Computed values

According to PBEsol+DMFT, manganese silicide (space group Pm-3m, #221) has a largest long-lived d-shell local moment in the paramagnetic state of 0.383 μ_B, a largest equal-time local magnetic moment of any d shell of 1.850 μ_B and an effective mass enhancement of 1.432.
According to PBEsol+DMFT, Zr4NbC4 (space group I4/m) has a largest long-lived d-shell local moment in the paramagnetic state of 0.171 μ_B, a largest equal-time local magnetic moment of any d shell of 1.683 μ_B and an effective mass enhancement of 1.063.
According to PBEsol+DMFT, V4CdO10 (space group Amm2, #38) has a largest long-lived d-shell local moment in the paramagnetic state of 1.020 μ_B and a largest equal-time local magnetic moment of any d shell of 1.621 μ_B.
At the PBEsol+DMFT level, Ba2CoAuN2 (space group Pmmm, #47) (on the lattice of Ba2CoCuN2) shows a largest long-lived d-shell local moment in the paramagnetic state of 1.681 μ_B and a largest equal-time local magnetic moment of any d shell of 1.992 μ_B.
At the PBEsol+DMFT level, Zr2OsCo (space group R-3m, #166) (+3% biaxial strain in the (110) plane, other dimensions held) (remark: not the ground state) shows a largest long-lived d-shell local moment in the paramagnetic state of 0.833 μ_B, a largest equal-time local magnetic moment of any d shell of 1.586 μ_B and an effective mass enhancement of 2.300.
According to PBEsol+DMFT, Ca2CoNi3 (space group C2/m) has a largest long-lived d-shell local moment in the paramagnetic state of 0.644 μ_B, a largest equal-time local magnetic moment of any d shell of 1.447 μ_B and an effective mass enhancement of 1.878.
At the PBEsol+DMFT level, MnRu4Pb3 (space group I4/mmm, #139) shows a largest long-lived d-shell local moment in the paramagnetic state of 3.868 μ_B and a largest equal-time local magnetic moment of any d shell of 3.988 μ_B.
At the PBEsol+DMFT level, PdAu2 (space group C2/m, #12) shows a largest long-lived d-shell local moment in the paramagnetic state of 0.016 μ_B, a largest equal-time local magnetic moment of any d shell of 0.619 μ_B and an effective mass enhancement of 1.021.
At the PBEsol+DMFT level, Cu2RhI6 (space group R-3, #148) shows a largest long-lived d-shell local moment in the paramagnetic state of 0.024 μ_B, a largest equal-time local magnetic moment of any d shell of 1.133 μ_B and an effective mass enhancement of 1.004.
At the PBEsol+DMFT level, La2Ni2SnSiC2 (space group P4mm, #99) shows a largest long-lived d-shell local moment in the paramagnetic state of 0.056 μ_B, a largest equal-time local magnetic moment of any d shell of 0.969 μ_B and an effective mass enhancement of 1.166.
At the PBEsol+DMFT level, zincblende cobalt mononitride (-2% biaxial strain in the (110) plane) shows a largest long-lived d-shell local moment in the paramagnetic state of 0.268 μ_B, a largest equal-time local magnetic moment of any d shell of 1.632 μ_B and an effective mass enhancement of 1.446.
At the PBEsol+DMFT level, VTa2Se4 (space group C2/m, #12) shows a largest long-lived d-shell local moment in the paramagnetic state of 2.556 μ_B and a largest equal-time local magnetic moment of any d shell of 2.842 μ_B.
At the PBEsol+DMFT level, MnCd2Bi3S6 (space group C2/m, #12) (on the lattice of MnCo2Bi3S6) shows a largest long-lived d-shell local moment in the paramagnetic state of 2.789 μ_B and a largest equal-time local magnetic moment of any d shell of 3.080 μ_B.
At the PBEsol+DMFT level, FeIrPdGa (space group F-43m, #216) shows a largest long-lived d-shell local moment in the paramagnetic state of 2.827 μ_B and a largest equal-time local magnetic moment of any d shell of 2.967 μ_B.
At the PBEsol+DMFT level, MnFeCo6 (space group Pmmm, #47) shows a largest long-lived d-shell local moment in the paramagnetic state of 1.185 μ_B, a largest equal-time local magnetic moment of any d shell of 2.381 μ_B and an effective mass enhancement of 2.037.
At the PBEsol+DMFT level, YMn3Ga9 (space group C2/m, #12) shows a largest long-lived d-shell local moment in the paramagnetic state of 1.596 μ_B, a largest equal-time local magnetic moment of any d shell of 2.451 μ_B and an effective mass enhancement of 2.718.
According to PBEsol+DMFT, Ti3Cu4 (space group I4/mmm, #139) (-1.6% uniaxial strain along [001]) has a largest long-lived d-shell local moment in the paramagnetic state of 0.367 μ_B, a largest equal-time local magnetic moment of any d shell of 1.696 μ_B and an effective mass enhancement of 1.337.
According to PBEsol+DMFT, FePbTeO6 (space group P312, #149) has a largest long-lived d-shell local moment in the paramagnetic state of 2.178 μ_B and a largest equal-time local magnetic moment of any d shell of 2.453 μ_B.
At the PBEsol+DMFT level, YCrFeCoC (space group Pmmm, #47) (-4.5% biaxial strain in the (001) plane, other dimensions held) shows a largest long-lived d-shell local moment in the paramagnetic state of 1.126 μ_B, a largest equal-time local magnetic moment of any d shell of 2.200 μ_B and an effective mass enhancement of 2.038.
According to PBEsol+DMFT, WIrCo2 (space group Cmcm, #63) has a largest long-lived d-shell local moment in the paramagnetic state of 0.249 μ_B, a largest equal-time local magnetic moment of any d shell of 1.466 μ_B and an effective mass enhancement of 1.425.
At the PBEsol+DMFT level, Fe3Ge (space group Pm-3m) shows a largest long-lived d-shell local moment in the paramagnetic state of 1.510 μ_B, a largest equal-time local magnetic moment of any d shell of 2.179 μ_B and an effective mass enhancement of 3.914.
According to PBEsol+DMFT, NbMoO5 (space group P4/nmm, #129) has a largest long-lived d-shell local moment in the paramagnetic state of 0.359 μ_B, a largest equal-time local magnetic moment of any d shell of 1.591 μ_B and an effective mass enhancement of 1.308.
According to PBEsol+DMFT, SmCoSi (space group P4/nmm, #129) has a largest long-lived d-shell local moment in the paramagnetic state of 0.199 μ_B, a largest equal-time local magnetic moment of any d shell of 1.392 μ_B and an effective mass enhancement of 1.207.
At the PBEsol+DMFT level, NbSnPtS6 (space group P3m1, #156) shows a largest long-lived d-shell local moment in the paramagnetic state of 0.227 μ_B, a largest equal-time local magnetic moment of any d shell of 1.684 μ_B and an effective mass enhancement of 1.168.